Simulation summary

r²SCAN+rVV10 predicts that monoclinic InSbSe (space group #8) has an exfoliation energy (E_exf) of 37.4 meV/Å^2, an energy of exfoliation of 165 meV atom⁻¹, a work function difference ΔΦ between the two faces of the monolayer of 1.80 eV and a vertical distance between the top and bottom atoms of a layer of 5.62 Å. r²SCAN+U+rVV10 gives monoclinic AgCrBr4 (space group #10) an exfoliation energy (E_exf) of 14.2 meV/Å^2, an energy of exfoliation of 62 meV atom⁻¹, an exfoliation energy E_exf referenced to a more stable stacking sequence of 14.7 meV/Å^2 and a depth of the monolayer valence band maximum below the vacuum level of 5.96 eV. r²SCAN+rVV10 gives monoclinic Pb2Ti3O8 (space group #12) an exfoliation energy (E_exf) of 34.6 meV/Å^2, an energy of exfoliation of 82 meV atom⁻¹ and an exfoliation energy without layer relaxation of 48.1 meV/Å^2. r²SCAN+rVV10 predicts that monoclinic AsP3 (space group #8) has an exfoliation energy (E_exf) of 26.0 meV/Å^2, an energy of exfoliation of 99 meV atom⁻¹, a work function difference ΔΦ between the two faces of the monolayer of 0.30 eV, a vertical distance between the top and bottom atoms of a layer of 2.22 Å and a bulk layer spacing d of 5.40 Å. r²SCAN+rVV10 predicts that hexagonal YHCl2 (space group #194) has an exfoliation energy (E_exf) of 12.8 meV/Å^2, an energy of exfoliation of 39 meV atom⁻¹, a depth of the monolayer valence band maximum below the vacuum level of 7.70 eV and an E_vac − E_CBM (monolayer) of 2.74 eV. r²SCAN+rVV10 gives orthorhombic RbB5O6(OH)4·2H2O (space group #41) an exfoliation energy (E_exf) of 30.3 meV/Å^2, an energy of exfoliation of 59 meV atom⁻¹, an exfoliation energy without layer relaxation of 38.2 meV/Å^2, a depth of the monolayer valence band maximum below the vacuum level of 6.93 eV and an E_vac − E_CBM (monolayer) of 0.97 eV. r²SCAN+rVV10 predicts that rhombohedral GeSb3 (space group #166) has an exfoliation energy (E_exf) of 44.5 meV/Å^2, an energy of exfoliation of 329 meV atom⁻¹, an exfoliation energy E_exf referenced to a more stable stacking sequence of 45.5 meV/Å^2, a N(EF) of the monolayer of 0.54 per eV per atom and a monolayer work function of 4.58 eV. r²SCAN+U+rVV10 predicts that monoclinic CrIrBr6 (space group #5) has an exfoliation energy (E_exf) of 14.3 meV/Å^2, an energy of exfoliation of 62 meV atom⁻¹ and a depth of the monolayer valence band maximum below the vacuum level of 6.34 eV. r²SCAN+rVV10 gives rhombohedral Zr3TaTe8 (space group #166) an exfoliation energy (E_exf) of 19.5 meV/Å^2, an energy of exfoliation of 86 meV atom⁻¹, an exfoliation energy E_exf referenced to a more stable stacking sequence of 22.8 meV/Å^2, a N(EF) of the monolayer of 0.46 per eV per atom and a monolayer work function of 4.82 eV. r²SCAN+rVV10 predicts that rhombohedral Ga2ZrI6 (space group #148) has an exfoliation energy (E_exf) of 12.5 meV/Å^2, an energy of exfoliation of 71 meV atom⁻¹ and a depth of the monolayer valence band maximum below the vacuum level of 5.43 eV. r²SCAN+rVV10 gives monoclinic Ni2VTe3 (space group #11) an exfoliation energy (E_exf) of 23.1 meV/Å^2, an energy of exfoliation of 75 meV atom⁻¹, a N(EF) of the monolayer of 0.34 per eV per atom, a monolayer work function of 4.79 eV and a vertical distance between the top and bottom atoms of a layer of 3.76 Å. r²SCAN+rVV10 gives TlSrSeCl (space group R3m) an exfoliation energy (E_exf) of 17.0 meV/Å^2, an energy of exfoliation of 70 meV atom⁻¹, an exfoliation energy E_exf referenced to a more stable stacking sequence of 17.3 meV/Å^2 and a work function difference ΔΦ between the two faces of the monolayer of 1.40 eV. r²SCAN+rVV10 gives monoclinic AmS2Br2 (space group #12) an exfoliation energy (E_exf) of 12.0 meV/Å^2, an energy of exfoliation of 55 meV atom⁻¹ and an exfoliation energy E_exf referenced to a more stable stacking sequence of 12.9 meV/Å^2. r²SCAN+rVV10 gives Co2MnTe6 (space group C2/m) an exfoliation energy (E_exf) of 26.7 meV/Å^2, an energy of exfoliation of 107 meV atom⁻¹, an exfoliation energy E_exf referenced to a more stable stacking sequence of 28.8 meV/Å^2, a N(EF) of the monolayer of 0.30 per eV per atom and a monolayer work function of 5.10 eV. r²SCAN+rVV10 gives hexagonal CaPb2P2 (space group #194) an exfoliation energy (E_exf) of 12.7 meV/Å^2, an energy of exfoliation of 36 meV atom⁻¹ and an exfoliation energy E_exf referenced to a more stable stacking sequence of 23.3 meV/Å^2. r²SCAN+rVV10 predicts that NbPd2Se3 (space group P21/m) has an exfoliation energy (E_exf) of 24.9 meV/Å^2, an energy of exfoliation of 84 meV atom⁻¹, a N(EF) of the monolayer of 0.38 per eV per atom, a monolayer work function of 5.32 eV and a vertical distance between the top and bottom atoms of a layer of 3.73 Å. r²SCAN+rVV10 gives rhombohedral AuZnBi (space group #166) an exfoliation energy (E_exf) of 56.2 meV/Å^2, an energy of exfoliation of 147 meV atom⁻¹, a N(EF) of the monolayer of 0.46 per eV per atom, a monolayer work function of 4.34 eV and a vertical distance between the top and bottom atoms of a layer of 6.39 Å. r²SCAN+rVV10 predicts that CrSiTe3 (space group R-3) has an exfoliation energy (E_exf) of 17.5 meV/Å^2, an energy of exfoliation of 70 meV atom⁻¹ and a depth of the monolayer valence band maximum below the vacuum level of 5.22 eV. r²SCAN+rVV10 predicts that RbOsOBr4 (space group C2/m) has an exfoliation energy (E_exf) of 16.4 meV/Å^2, an energy of exfoliation of 70 meV atom⁻¹, a depth of the monolayer valence band maximum below the vacuum level of 6.43 eV and an E_vac − E_CBM (monolayer) of 6.12 eV. r²SCAN+rVV10 predicts that AgCuS6 (space group C2/m) has an exfoliation energy (E_exf) of 21.9 meV/Å^2, an energy of exfoliation of 65 meV atom⁻¹, a N(EF) of the monolayer of 0.40 per eV per atom, a monolayer work function of 5.19 eV and a vertical distance between the top and bottom atoms of a layer of 5.46 Å. r²SCAN+rVV10 predicts that monoclinic Nb2PdS6 (space group #12) has an exfoliation energy (E_exf) of 22.7 meV/Å^2, an energy of exfoliation of 75 meV atom⁻¹, a N(EF) of the monolayer of 0.15 per eV per atom, an energy overlap between the valence and conduction bands of a single layer of 0.31 eV and a monolayer work function of 5.78 eV. r²SCAN+rVV10 predicts that YPTeSe3 (space group P-1) has an exfoliation energy (E_exf) of 17.4 meV/Å^2, an energy of exfoliation of 67 meV atom⁻¹, a depth of the monolayer valence band maximum below the vacuum level of 5.65 eV and an E_vac − E_CBM (monolayer) of 4.51 eV. r²SCAN+rVV10 predicts that rhombohedral BaGa (space group #166) has an exfoliation energy (E_exf) of 44.2 meV/Å^2, an energy of exfoliation of 187 meV atom⁻¹, a N(EF) of the monolayer of 1.28 per eV per atom, a monolayer work function of 2.79 eV and a vertical distance between the top and bottom atoms of a layer of 4.66 Å. r²SCAN+rVV10 gives tetragonal HfNb2Te2 (space group #139) an exfoliation energy (E_exf) of 30.0 meV/Å^2, an energy of exfoliation of 75 meV atom⁻¹, a N(EF) of the monolayer of 0.69 per eV per atom, a monolayer work function of 3.95 eV and a vertical distance between the top and bottom atoms of a layer of 6.05 Å.